Calculated properties

DFT (PBEsol) gives the (110) surface of Rb2ClBr in P4/mmm (14.5 Å film) an IP of 5.4 eV.

DFT (PBE) predicts that anatase-type zirconia(001) in I4₁/amd, tetragonal (film 13.3 angstroms in thickness) has an IP of 5.9 eV.

HSE06@PBE predicts that GeSiO₄(010) in P2₁/c, monoclinic (film 4.3 angstroms in thickness) has an IP of 10.0 eV.

DFT (PBEsol) predicts that a sheet of BiGaS₃ has an IP of 6.1 eV.

DFT (PBE) predicts that a (110) film of GaAs (about 10 Å thick) has an IP of 4.9 eV.

rev-vdW-DF2 gives a sheet of hexagonal GST124 in R3̄m, rhombohedral (2-layer-thick film) an IP of 4.7 eV.

DFT (PBE) gives chalcopyrite copper aluminum disulfide(110) (film 7.5 angstroms in thickness) an IP of 5.5 eV.

PBE+D3(BJ) gives a sheet of MoSeTe in Cm, monoclinic (2-layer-thick film) (remark: doubtful) an IP of 4.2 eV.